DFT results

We ran HSE06 on As_{O} in baddeleyite (ZrO2) (threefold-coordinated O site, charge state +5, As relaxed off-site into an interstitial–vacancy-like configuration) and found that its on-site force constant of As (softest direction) is 16.8 eV/Å², its on-site force constant of As (intermediate direction) is 24.1 eV/Å² and its on-site force constant of As (stiffest direction) is 43.4 eV/Å².